Calculated properties

We ran PBE0-D3(BJ)/SMD//B3LYP-D4 on OH⁻-mediated Ti–O bond scission in the TiO2 model cluster TiF3-OTi(OH)3 in water (3 further explicit waters, etchant at 1 mol/L, hydrolysis) (remark: this method missed its lab check; rough, as its top isn't a saddle; the metal has fewer neighbors than in many solids, so may react far more easily than its film; the metal may hold too few waters; ωB97M-V's barriers on metals are below measured ones; forms with a further bridge, which can be much lower, were left out) and found that its maximum Gibbs energy rise from the reactants or any minimum to a later transition state at 25 °C is 31.7 kJ/mol and its log10 of the pseudo-first-order Eyring rate constant per bond in s⁻¹ at 25 °C and 1 mol/L etchant is 7.2.

We ran DLPNO-CCSD(T)/CBS//B3LYP-D4 plus ωB97M-V/SMD solvation on the aqueous cleavage of the Si-N bond of SiF3-NHSiH3 (a cluster model of silicon nitride) by HF (2 further explicit waters, etchant at 1 mol/L, associative path) (remark: this method missed its lab check; rough, as its top isn't a saddle; ωB97M-V's Si-N barriers are far below those from measured etch rates) and found that its maximum Gibbs energy rise from the reactants or any minimum to a later transition state at 25 °C is 43.7 kJ/mol and its log10 of the pseudo-first-order Eyring rate constant per bond in s⁻¹ at 25 °C and 1 mol/L etchant is 5.1.

When Si–Si oxidation by ClO⁻(aq) in silicon modeled as the SiH2F-SiH3 cluster (3 further explicit waters, etchant at 1 mol/L, an alternative to the lowest path found, multistep oxidation) is calculated with r²SCAN-D4/SMD//B3LYP-D4 (remark: this method missed its lab check; only the oxidant's O transfer was searched, and its Cl transfer may be much faster), the maximum Gibbs energy rise from the reactants or any minimum to a later transition state at 25 °C is 39.3 kJ/mol.

We ran r²SCAN-D4/SMD//B3LYP-D4 on aqueous-phase silicon–nitrogen bond hydrolysis assisted by H3PO4 in silicon nitride modeled as the Si(NH2)3-NH2 cluster (3 further explicit waters, etchant at 1 mol/L, associative path) (remark: this method missed its lab check; ωB97M-V's Si-N barriers are far below those from measured etch rates) and found that its maximum Gibbs energy rise from the reactants or any minimum to a later transition state at 25 °C is 34.2 kJ/mol and its log10 of the pseudo-first-order Eyring rate constant per bond in s⁻¹ at 25 °C and 1 mol/L etchant is 6.8.

We ran DLPNO-CCSD(T)/CBS//B3LYP-D4 plus ωB97M-V/SMD solvation on aqueous Si-O scission with H3PO4 as the etching species (SiF3-OSiH3 cluster for SiO2) (no further explicit waters, etchant at 1 mol/L, associative path) (remark: this method missed its lab check) and found that its maximum Gibbs energy rise from the reactants or any minimum to a later transition state at 25 °C is 62.0 kJ/mol and its log10 of the pseudo-first-order Eyring rate constant per bond in s⁻¹ at 25 °C and 1 mol/L etchant is 1.9.

We ran PBE0-D3(BJ)/SMD//B3LYP-D4 on the aqueous cleavage of the Ge-O bond of Ge(OH)F2-OSiH3 (a cluster model of SiGe's oxide) by HF with H3O⁺ (3 further explicit waters, etchant at 1 mol/L, its parts already together, an alternative to the lowest path found, associative path) (remark: this method missed its lab check; rough, as a constrained structure stands in for a saddle) and found that its maximum Gibbs energy rise from the reactants or any minimum to a later transition state at 25 °C is 38.6 kJ/mol.

We ran LC-ωPBE-D3(BJ)/SMD//B3LYP-D4 on the aqueous cleavage of the Si-Si bond of SiH-Si at a corner of a ten-atom cage cut from silicon and capped with H, as on a (111) face (a cluster model of silicon) by water (helped by H3PO4) (3 further explicit waters, etchant at 1 mol/L, an alternative to the lowest path found, associative path) (remark: this method missed its lab check) and found that its maximum Gibbs energy rise from the reactants or any minimum to a later transition state at 25 °C is 177.7 kJ/mol.

When the silicon nitride wet-etch step in which aqueous F⁻ with NH4⁺ breaks the Si-N bond of the model cluster Si(NH2)2(OH)-NH2 (3 further explicit waters, etchant at 1 mol/L, its parts already together, associative path) is calculated with PBE0-D3(BJ)/SMD//B3LYP-D4 (remark: this method missed its lab check; ωB97M-V's Si-N barriers are far below those from measured etch rates), the maximum Gibbs energy rise from the reactants or any minimum to a later transition state at 25 °C is 36.6 kJ/mol and the log10 of the Eyring rate constant per bond (s⁻¹) at 25 °C and 1 M preassociated etchant is 6.4.

We ran ωB97M-V/C-PCM//B3LYP-D4 on cleavage of the Si–O bond of Si(OSiH3)(CH3)2–OSiH3, a molecular model of a low-κ organosilicate dielectric, by HF together with H3PO4 in water (3 further explicit waters, etchant at 1 mol/L, its parts already together, associative path) (remark: this method missed its lab check) and found that its maximum Gibbs energy rise from the reactants or any minimum to a later transition state at 25 °C is 93.8 kJ/mol and its log10 of the Eyring rate constant per bond (s⁻¹) at 25 °C and 1 M preassociated etchant is -3.6.

When OH⁻-mediated Si–Ge bond scission in the SiGe model cluster SiH2(GeH3)-GeH3 in water (1 further explicit water, etchant at 1 mol/L, an alternative to the lowest path found, direct path with no adduct) is calculated with ωB97M-V/C-PCM//B3LYP-D4 (remark: this method missed its lab check; with so few waters the barrier may be far off; ωB97M-V's barriers for Ge and SiGe are far above those from measured etch rates), the maximum Gibbs energy rise from the reactants or any minimum to a later transition state at 25 °C is 31.7 kJ/mol.

We ran ωB97M-V/SMD//B3LYP-D4 on the aqueous cleavage of the Si-O bond of Si(OH)3-OSi(OH)3 (a cluster model of SiO2) by H3PO4 (1 further explicit water, etchant at 1 mol/L, a second alternative to the lowest path found, associative path) (remark: this method missed its lab check) and found that its maximum Gibbs energy rise from the reactants or any minimum to a later transition state at 25 °C is 80.8 kJ/mol.

We ran ωB97M-V/SMD//B3LYP-D4 on acid hydrolysis of the Si-O bond in the Si(C2H5)(CH3)2-OSiH3 cluster model of a silylated oxide or low-k film by H3O⁺ in aqueous solution (3 further explicit waters, etchant at 1 mol/L, direct path with no adduct) (remark: this method missed its lab check; probably too high, as the hydronium must stay beside the bond) and found that its maximum Gibbs energy rise from the reactants or any minimum to a later transition state at 25 °C is 97.6 kJ/mol, its log10 of the pseudo-first-order Eyring rate constant per bond in s⁻¹ at 25 °C and 1 mol/L etchant is -4.3 and its log10 of the bimolecular Eyring rate constant per bond (L mol⁻¹ s⁻¹, 25 °C, dilute limit) is -4.3.

We ran ωB97M-V/SMD//B3LYP-D4 on the NH3-assisted Ge-Si hydrolysis step in aqueous etching of SiGe (modeled by the Ge(SiH3)3-SiH3 cluster) (3 further explicit waters, etchant at 1 mol/L, an alternative to the lowest path found, direct path with no adduct) (remark: this method missed its lab check; ωB97M-V's barriers for Ge and SiGe are far above those from measured etch rates) and found that its maximum Gibbs energy rise from the reactants or any minimum to a later transition state at 25 °C is 187.8 kJ/mol.

When aqueous H2O2 + HF oxidation of the Si–H bond of SiH3-H (3 further explicit waters, etchant at 1 mol/L, its parts already together, one-step oxidation) is calculated with r²SCAN-D4/SMD//B3LYP-D4 (remark: this method missed its lab check), the maximum Gibbs energy rise from the reactants or any minimum to a later transition state at 25 °C is 98.9 kJ/mol and the log10 of the Eyring rate constant per bond (s⁻¹) at 25 °C and 1 M preassociated etchant is -4.5.

When HF2⁻-mediated Si–O bond scission in the SiO2 model cluster SiF3-OSiH3 in water (3 further explicit waters, etchant at 1 mol/L, a second alternative to the lowest path found, associative path) is calculated with r²SCAN-D4/SMD//B3LYP-D4 (remark: this method missed its lab check; rough, as a constrained structure stands in for a saddle), the maximum Gibbs energy rise from the reactants or any minimum to a later transition state at 25 °C is 28.7 kJ/mol.

When the oxidation by aqueous H2O2 of the Si–Si bond in silicon modeled as a Si(OH)3–Si(SiH3)3 cluster (3 further explicit waters, etchant at 1 mol/L, an alternative to the lowest path found, multistep oxidation) is calculated with ωB97M-V/SMD//B3LYP-D4 (remark: this method missed its lab check), the maximum Gibbs energy rise from the reactants or any minimum to a later transition state at 25 °C is 94.9 kJ/mol.

When aqueous-phase silicon–nitrogen bond hydrolysis assisted by H3PO4 in silicon nitride modeled as the SiF3-NHSi(NH2)3 cluster (3 further explicit waters, etchant at 1 mol/L, associative path) is calculated with LC-ωPBE-D3(BJ)/SMD//B3LYP-D4 (remark: this method missed its lab check; ωB97M-V's Si-N barriers are far below those from measured etch rates), the maximum Gibbs energy rise from the reactants or any minimum to a later transition state at 25 °C is 26.2 kJ/mol and the log10 of the pseudo-first-order Eyring rate constant per bond in s⁻¹ at 25 °C and 1 mol/L etchant is 8.2.

When the aqueous oxidation of the Ge-Si bond of GeH2-Si on an edge of a ten-atom cage cut from silicon and capped with H, as on a (100) face, with Si elsewhere (a cluster model of SiGe) by peracetic acid (3 further explicit waters, etchant at 1 mol/L, multistep oxidation) is calculated with ωB97M-V/C-PCM//B3LYP-D4 (remark: this method missed its lab check; ωB97M-V's barriers for Ge and SiGe are far above those from measured etch rates), the maximum Gibbs energy rise from the reactants or any minimum to a later transition state at 25 °C is 126.1 kJ/mol and the log10 of the pseudo-first-order Eyring rate constant per bond in s⁻¹ at 25 °C and 1 mol/L etchant is -9.3.

We ran ωB97M-V/SMD//B3LYP-D4 on the Hf(OH)3-NHHf(OH)3 + HF reaction in water (Hf–N cleavage, cluster model of an oxidized Hf nitride surface) (3 further explicit waters, etchant at 1 mol/L, a path on which the metal first binds the new group) (remark: this method missed its lab check; the metal has fewer neighbors than in many solids, so may react far more easily than its film; the metal may hold too few waters; ωB97M-V's barriers on metals are below measured ones; forms with a further bridge, which can be much lower, were left out) and found that its maximum Gibbs energy rise from the reactants or any minimum to a later transition state at 25 °C is 65.4 kJ/mol and its log10 of the pseudo-first-order Eyring rate constant per bond in s⁻¹ at 25 °C and 1 mol/L etchant is 1.3.

We ran ωB97M-V/SMD//B3LYP-D4 on HF-assisted water attack on Si(SiH3)3–Br (molecular model of halogen-etched silicon) with Si–Br bond rupture in aqueous solution (3 further explicit waters, etchant at 1 mol/L, associative path) (remark: this method missed its lab check; another of the molecules may react from a side branch more easily; rough, as its top isn't a saddle) and found that its maximum Gibbs energy rise from the reactants or any minimum to a later transition state at 25 °C is 34.0 kJ/mol, its log10 of the pseudo-first-order Eyring rate constant per bond in s⁻¹ at 25 °C and 1 mol/L etchant is 6.8 and its log10 of the bimolecular Eyring rate constant per bond (L mol⁻¹ s⁻¹, 25 °C, dilute limit) is 6.8.

We ran ωB97M-V/SMD//B3LYP-D4 on the H3PO4-promoted aqueous hydrolysis of GeH3-H at the Ge-H bond (3 further explicit waters, etchant at 1 mol/L, direct path with no adduct) (remark: this method missed its lab check; ωB97M-V's barriers for Ge and SiGe are far above those from measured etch rates) and found that its maximum Gibbs energy rise from the reactants or any minimum to a later transition state at 25 °C is 160.1 kJ/mol, its log10 of the pseudo-first-order Eyring rate constant per bond in s⁻¹ at 25 °C and 1 mol/L etchant is -15.2 and its log10 of the bimolecular Eyring rate constant per bond (L mol⁻¹ s⁻¹, 25 °C, dilute limit) is -15.2.

We ran PBE0-D3(BJ)/SMD//B3LYP-D4 on H3O⁺-assisted Si–O bond scission by HF in the titanium silicate cluster SiF3-OTi(OH)3 in water (3 further explicit waters, etchant at 1 mol/L, its parts already together, an alternative to the lowest path found, associative path) (remark: this method missed its lab check; the metal has fewer neighbors than in many solids, so may react far more easily than its film; the metal may hold too few waters; forms with a further bridge, which can be much lower, were left out) and found that its maximum Gibbs energy rise from the reactants or any minimum to a later transition state at 25 °C is 41.7 kJ/mol.

When aqueous F⁻-induced Si–Si bond cleavage in SiH3–SiH3, a cluster model for silicon (1 further explicit water, etchant at 1 mol/L, associative path) is calculated with PBE0-D3(BJ)/SMD//B3LYP-D4 (remark: this method missed its lab check; rough, as its top isn't a saddle; with so few waters the barrier may be far off), the maximum Gibbs energy rise from the reactants or any minimum to a later transition state at 25 °C is 58.1 kJ/mol and the log10 of the pseudo-first-order Eyring rate constant per bond in s⁻¹ at 25 °C and 1 mol/L etchant is 2.6.

When the attack of H3PO4(aq) that breaks the Si–N bond of Si(NH2)2(OH)-NHSiH3 (a cluster representing silicon nitride) (2 further explicit waters, etchant at 1 mol/L, a second alternative to the lowest path found, associative path) is calculated with r²SCAN-D4/SMD//B3LYP-D4 (remark: this method missed its lab check; rough, as a constrained structure stands in for a saddle; ωB97M-V's Si-N barriers are far below those from measured etch rates), the maximum Gibbs energy rise from the reactants or any minimum to a later transition state at 25 °C is 53.2 kJ/mol.

We ran LC-ωPBE-D3(BJ)/SMD//B3LYP-D4 on the aqueous cleavage of the Si-H bond of Si(SiH3)(OH)2-H (a cluster model of silicon) by water (helped by H3PO4) (3 further explicit waters, etchant at 1 mol/L, associative path) (remark: this method missed its lab check) and found that its maximum Gibbs energy rise from the reactants or any minimum to a later transition state at 25 °C is 91.2 kJ/mol and its log10 of the pseudo-first-order Eyring rate constant per bond in s⁻¹ at 25 °C and 1 mol/L etchant is -3.2.

We ran r²SCAN-D4/SMD//B3LYP-D4 on the Si(NH2)2(OH)-NHSiH3 + H2O reaction in aqueous solution (Si–N cleavage, silicon nitride cluster model) (4 further explicit waters, in pure water, an alternative to the lowest path found, associative path) (remark: this method missed its lab check; ωB97M-V's Si-N barriers are far below those from measured etch rates) and found that its maximum Gibbs energy rise from the reactants or any minimum to a later transition state at 25 °C is 40.5 kJ/mol.

When the aqueous cleavage of the Si-N bond of Si(NH2)3-NH2 (a cluster model of silicon nitride) by HF2⁻ (6 further explicit waters, etchant at 1 mol/L, an alternative to the lowest path found, associative path) is calculated with PBE0-D3(BJ)/SMD//B3LYP-D4 (remark: this method missed its lab check; ωB97M-V's Si-N barriers are far below those from measured etch rates), the maximum Gibbs energy rise from the reactants or any minimum to a later transition state at 25 °C is 27.6 kJ/mol.

We ran LC-ωPBE-D3(BJ)/SMD//B3LYP-D4 on Si–Si oxidation by HO2⁻(aq) in silicon modeled as the SiH2(SiH3)-SiH3 cluster (4 further explicit waters, etchant at 1 mol/L, an alternative to the lowest path found, multistep oxidation) (remark: this method missed its lab check) and found that its maximum Gibbs energy rise from the reactants or any minimum to a later transition state at 25 °C is 91.0 kJ/mol.

We ran LC-ωPBE-D3(BJ)/SMD//B3LYP-D4 on hydrolytic Si–O scission aided by H3PO4(aq) in the Si(CH3)(OH)2-OH cluster representing a low-k SiCOH dielectric (3 further explicit waters, etchant at 1 mol/L, associative path) (remark: this method missed its lab check) and found that its maximum Gibbs energy rise from the reactants or any minimum to a later transition state at 25 °C is 81.3 kJ/mol and its log10 of the pseudo-first-order Eyring rate constant per bond in s⁻¹ at 25 °C and 1 mol/L etchant is -1.4.

We ran ωB97M-V/C-PCM//B3LYP-D4 on In–O scission by 2 HF(aq) in the In(OH)2(H2O)-OIn(OH)2(H2O) cluster representing In2O3 (3 further explicit waters, etchant at 1 mol/L, its parts already together, an alternative to the lowest path found, a path on which the metal first binds the new group) (remark: this method missed its lab check; the metal has fewer neighbors than in many solids, so may react far more easily than its film; the metal may hold too few waters; ωB97M-V's barriers on metals are below measured ones; forms with a further bridge, which can be much lower, were left out) and found that its maximum Gibbs energy rise from the reactants or any minimum to a later transition state at 25 °C is 59.5 kJ/mol.

When cleavage of Si-O in Si(CH2CH2CF3)(OH)2-OSiH3 by HF in water, Si(CH2CH2CF3)(OH)2-OSiH3 being a cluster model of either a low-k film or a silane monolayer (3 further explicit waters, etchant at 1 mol/L, an alternative to the lowest path found, associative path) is calculated with r²SCAN-D4/SMD//B3LYP-D4 (remark: this method missed its lab check), the maximum Gibbs energy rise from the reactants or any minimum to a later transition state at 25 °C is 59.0 kJ/mol.

We ran LC-ωPBE-D3(BJ)/SMD//B3LYP-D4 on HF2⁻-mediated Mo–O bond scission in the MoO3 model cluster MoO2(OH)-OMoO2OH in water (6 further explicit waters, etchant at 1 mol/L, an alternative to the lowest path found, a path on which the metal first binds the new group) (remark: this method missed its lab check; the metal has fewer neighbors than in many solids, so may react far more easily than its film; the metal may hold too few waters; ωB97M-V's barriers on metals are below measured ones; forms with a further bridge, which can be much lower, were left out) and found that its maximum Gibbs energy rise from the reactants or any minimum to a later transition state at 25 °C is 31.3 kJ/mol.